We ran PBEsol on HfTiWAl2Ga in Cm, #8 (1 + 1 superlattice) and found that its density of states within about 0.4 eV of the Fermi level is 0.663 states/eV per atom, its shear modulus (Hill average) is 93.49 GPa, its Young's modulus (Hill average) is 232.4 GPa, its highest zone-centre vibration of the computed cell is 489.9 cm⁻¹, its Poisson's ratio (Hill average) is 0.243 and its longitudinal speed of sound in a polycrystal is 5.534 km/s.